With PBE, we obtain for SrNi$_{5}$As$_{3}$ (Cmcm) a lattice parameter a of 3.767 angstrom, a b-axis lattice constant of 12.24 angstrom and a cell length c of 11.92 angstrom.
With PBE+D3(BJ), we obtain for LiGaCl$_{4}$ (lithium tetrachlorogallate) (C2/m) (-1.5% uniaxial strain along [010]) a lattice parameter a of 11.88 angstrom, a b-axis lattice constant of 3.502 angstrom, a cell length c of 6.138 angstrom, a mass per unit volume of 2.894 g cm⁻³, an average nearest-neighbour interatomic distance of 2.381 angstrom and a shortest bond length from Ga to its first coordination sphere of 2.299 angstrom.
Calculations on Hf$_{4}$ZrFeAs$_{9}$ (P4/n) with PBE yield a lattice parameter a of 8.276 angstrom and a cell length c of 8.152 angstrom.
With PBE+D3(BJ), we obtain for W$_{3}$MoS$_{8}$ (P$\bar{6}$m2) (at 2 GPa) a lattice parameter a of 3.136 angstrom, a cell length c of 23.70 angstrom, a mass per unit volume of 7.439 g cm⁻³, an average nearest-neighbour interatomic distance of 2.399 angstrom, a shortest bond length from W to its first coordination sphere of 2.401 angstrom and a d$_{max}$ from W to its first coordination shell of 2.401 angstrom.
Calculations on SrHfMn2Ga10 (Pmmm) (+1.2% biaxial strain in the (001) plane) with LDA yield a lattice parameter a of 4.185 angstrom, a b-axis lattice constant of 6.809 angstrom, a cell length c of 8.237 angstrom, a mass per unit volume of 7.593 g cm⁻³, an average nearest-neighbour interatomic distance of 2.555 angstrom and a shortest bond length from Mn to its first coordination sphere of 2.403 angstrom.
Calculations on Ga$_{3}$AlN$_{3}$P (Cm) (-2% uniaxial strain along [001]) with PBEsol yield a lattice parameter a of 12.28 angstrom, a b-axis lattice constant of 3.354 angstrom, a cell length c of 5.633 angstrom, a mass per unit volume of 4.934 g cm⁻³, an average nearest-neighbour interatomic distance of 1.989 angstrom and a shortest bond length from Al to its first coordination sphere of 1.933 angstrom.
Calculations on TaNbO$_{5}$ (Pmn2$_{1}$) (-0.5% uniaxial strain along [010]) with LDA yield a lattice parameter a of 3.814 angstrom, a b-axis lattice constant of 3.848 angstrom, a cell length c of 12.92 angstrom, a mass per unit volume of 6.199 g cm⁻³, an average nearest-neighbour interatomic distance of 1.891 angstrom and a shortest bond length from Nb to its first coordination sphere of 1.821 angstrom.
Calculations on TaMoS$_{4}$ (C2/m) (+3% uniaxial strain along [010]) with PBE+D3(BJ) yield a lattice parameter a of 24.41 angstrom, a b-axis lattice constant of 3.329 angstrom, a cell length c of 5.561 angstrom, a mass per unit volume of 6.112 g cm⁻³, an average nearest-neighbour interatomic distance of 2.423 angstrom and a shortest bond length from S to its first coordination sphere of 2.407 angstrom.
Calculations on WMo$_{7}$Ir$_{5}$Pt$_{3}$ (Pm) (+2% uniaxial strain along [001]) with PBEsol yield a lattice parameter a of 6.524 angstrom, a b-axis lattice constant of 2.727 angstrom, a cell length c of 13.39 angstrom, a mass per unit volume of 16.82 g cm⁻³, an average nearest-neighbour interatomic distance of 2.694 angstrom and a shortest bond length from Mo to its first coordination sphere of 2.643 angstrom.
Calculations on SiO$_{2}$ (silicon(IV) oxide) (Imma) (+0.8% biaxial strain in the (100) plane) with PBE yield a lattice parameter a of 5.253 angstrom, a b-axis lattice constant of 9.761 angstrom, a cell length c of 9.001 angstrom, a mass per unit volume of 1.729 g cm⁻³, an average nearest-neighbour interatomic distance of 1.622 angstrom and a shortest bond length from O to its first coordination sphere of 1.618 angstrom. Measurements on unstrained SiO2 (amorphous, fused quartz) find a density of 2200 kg/m³ (298 K).
With PBE+U, we obtain for Gd$_{6}$Ti$_{2}$B$_{5}$ (R$\bar{3}$m) a lattice parameter a of 7.328 angstrom and a cell length c of 18.40 angstrom.
With PBEsol, we obtain for Co5Pd2 (C2/m) (+1.5% biaxial strain in the (100) plane) a lattice parameter a of 8.331 angstrom, a b-axis lattice constant of 2.619 angstrom, a cell length c of 7.685 angstrom, a mass per unit volume of 10.09 g cm⁻³, an average nearest-neighbour interatomic distance of 2.460 angstrom and a shortest bond length from Co to its first coordination sphere of 2.393 angstrom.
With r2SCAN, we obtain for Zr$_{2}$V$_{3}$W$_{4}$Mo (Cmm2) (+3% uniaxial strain along [010]) a lattice parameter a of 3.124 angstrom, a b-axis lattice constant of 4.738 angstrom, a cell length c of 21.99 angstrom, a mass per unit volume of 11.90 g cm⁻³, an average nearest-neighbour interatomic distance of 2.610 angstrom and a shortest bond length from V to its first coordination sphere of 2.518 angstrom.
Calculations on CaSrTi$_{2}$O$_{6}$ (P4/mmm) (at 6 GPa) with r2SCAN yield a lattice parameter a of 3.849 angstrom, a cell length c of 7.693 angstrom, a mass per unit volume of 4.655 g cm⁻³, an average nearest-neighbour interatomic distance of 2.076 angstrom, a shortest bond length from O to its first coordination sphere of 1.900 angstrom and a d$_{max}$ from O to its first coordination shell of 1.947 angstrom.
Calculations on Mn$_{3}$AsO$_{7}$ (R3m) with PBE+U yield a lattice parameter a of 8.340 angstrom and a cell length c of 7.040 angstrom.
With PBEsol, we obtain for TaCrP$_{8}$ (C2) (-1% biaxial strain in the (001) plane) a lattice parameter a of 5.213 angstrom, a b-axis lattice constant of 10.90 angstrom, a cell length c of 5.820 angstrom, a mass per unit volume of 5.152 g cm⁻³, an average nearest-neighbour interatomic distance of 2.217 angstrom and a shortest bond length from P to its first coordination sphere of 2.162 angstrom.
Calculations on orthorhombic B1 Co2 Dy1 Fe2 (Cmm2) with PBE yield a lattice parameter a of 5.033 angstrom, a b-axis lattice constant of 8.793 angstrom and a cell length c of 6.849 angstrom.
With PBE+D3(BJ), we obtain for Ta$_{2}$NbSe$_{2}$Te$_{4}$ (Cm) (+0.75% uniaxial strain along [001]) a lattice parameter a of 14.11 angstrom, a b-axis lattice constant of 3.523 angstrom, a cell length c of 9.054 angstrom, a mass per unit volume of 8.777 g cm⁻³, an average nearest-neighbour interatomic distance of 2.642 angstrom and a shortest bond length from Nb to its first coordination sphere of 2.555 angstrom.
With PBE+U, we obtain for CaYFe$_{4}$O$_{7}$ (C2) a lattice parameter a of 8.704 angstrom, a b-axis lattice constant of 8.968 angstrom, a cell length c of 6.216 angstrom and an interaxial angle β in the conventional cell of 133.7 °.
With PBE+D3(BJ), we obtain for W$_{4}$S$_{5}$Se$_{3}$ (Pm) (Pm order with 45% unlike pairs) a lattice parameter a of 5.538 angstrom, a b-axis lattice constant of 3.201 angstrom, a cell length c of 12.44 angstrom, a mass per unit volume of 8.526 g cm⁻³, an average nearest-neighbour interatomic distance of 2.438 angstrom and an interaxial angle β in the conventional cell of 90.45 °.
Calculations on Hf$_{2}$TiO$_{6}$ (P$\bar{3}$m1) with PBEsol yield a lattice parameter a of 3.528 angstrom, a cell length c of 8.496 angstrom, a mass per unit volume of 9.084 g cm⁻³ and an average nearest-neighbour interatomic distance of 2.105 angstrom.
With r2SCAN, we obtain for Zn$_{3}$TlPAs$_{2}$ (P$\bar{6}$m2) a lattice parameter a of 3.953 angstrom, a cell length c of 11.21 angstrom, a mass per unit volume of 6.364 g cm⁻³, an average nearest-neighbour interatomic distance of 2.504 angstrom, a shortest bond length from P to its first coordination sphere of 2.282 angstrom and a d$_{max}$ from P to its first coordination shell of 2.408 angstrom.
Calculations on Ba$_{2}$TiSnO$_{6}$ (P4/mmm) (-3% biaxial strain in the (001) plane) with PBE yield a lattice parameter a of 5.629 angstrom, a cell length c of 4.222 angstrom, a mass per unit volume of 6.669 g cm⁻³, an average nearest-neighbour interatomic distance of 2.157 angstrom, a shortest bond length from Ba to its first coordination sphere of 2.814 angstrom and a d$_{max}$ from Ba to its first coordination shell of 2.902 angstrom.
With PBEsol, we obtain for Pb$_{2}$TiSnO$_{6}$ (P4/mmm) a lattice parameter a of 4.006 angstrom, a cell length c of 7.962 angstrom, a mass per unit volume of 8.800 g cm⁻³ and an average nearest-neighbour interatomic distance of 2.132 angstrom.
With PBE, we obtain for Nb$_{2}$CoB$_{2}$ (P4/mnc) a lattice parameter a of 5.843 angstrom and a cell length c of 6.683 angstrom.
With PBEsol, we obtain for rutile-type iridium(IV) oxide (-0.75% biaxial strain in the (001) plane) a lattice parameter a of 4.450 angstrom, a cell length c of 3.180 angstrom, a mass per unit volume of 11.82 g cm⁻³, an average nearest-neighbour interatomic distance of 1.950 angstrom, a shortest bond length from Ir to its first coordination sphere of 1.950 angstrom and a d$_{max}$ from Ir to its first coordination shell of 1.991 angstrom. When unstrained IrO2 (tetragonal, P42/mnm) is measured, a = 4.498, c = 3.154 Å and the density is 11.7 g/cm³ (298 K).
With PBE, we obtain for tetragonal C4 Er1 Fe4 (P4_2/nmc) a lattice parameter a of 4.842 angstrom and a cell length c of 6.905 angstrom.
Calculations on TaW$_{2}$ (Fmmm) (+1.2% uniaxial strain along [001]) with PBEsol yield a lattice parameter a of 3.172 angstrom, a b-axis lattice constant of 4.516 angstrom, a cell length c of 13.66 angstrom, a mass per unit volume of 18.62 g cm⁻³, an average nearest-neighbour interatomic distance of 2.734 angstrom and a shortest bond length from W to its first coordination sphere of 2.721 angstrom.
Calculations on Hf2TiN3 (P-3m1) with PBEsol yield a lattice parameter a of 3.129 angstrom, a cell length c of 7.587 angstrom, a mass per unit volume of 11.54 g cm⁻³, an average nearest-neighbour interatomic distance of 2.192 angstrom, a shortest bond length from Hf to its first coordination sphere of 2.210 angstrom and a d$_{max}$ from Hf to its first coordination shell of 2.244 angstrom.
With PBE, we obtain for SmYCo$_{10}$ (Pmmm) a lattice parameter a of 3.936 angstrom, a b-axis lattice constant of 4.951 angstrom and a cell length c of 8.574 angstrom.
With PBEsol, we obtain for PtNi$_{3}$Al$_{4}$ (P4/mmm) a lattice parameter a of 2.880 angstrom, a cell length c of 11.95 angstrom, a mass per unit volume of 8.030 g cm⁻³ and an average nearest-neighbour interatomic distance of 2.506 angstrom.
Calculations on WMoSe$_{2}$Te$_{2}$ (P3m1) (+3% biaxial strain in the (0001) plane) with rev-vdW-DF2 yield a lattice parameter a of 3.520 angstrom, a cell length c of 13.40 angstrom, a mass per unit volume of 8.002 g cm⁻³, an average nearest-neighbour interatomic distance of 2.635 angstrom, a shortest bond length from Se to its first coordination sphere of 2.581 angstrom and a d$_{max}$ from Se to its first coordination shell of 2.585 angstrom.